Computed values

amorphous InGaZnO4 (cooled at 3 K/ps), O atom (bonded to 1 In, 1 Ga and 2 Zn; to 1 In and 3 Zn without the defect; 2.73 Å from the defect) at interstitial H (charge -1; as H on metal; nearest metals Zn at 1.6 Å, Zn at 1.8 Å, Ga at 3.0 Å, Zn at 3.4 Å and Zn at 3.4 Å)
functional: HSE06 on r²SCAN geometries
remark: such values missed their lab check; a learned potential made the glass; usually not the lowest form at this charge; includes a lasting rearrangement of the glass; the sign means little, as η is near 1
C_Q (e²qQ/h) of ¹⁷O: -2.38 MHz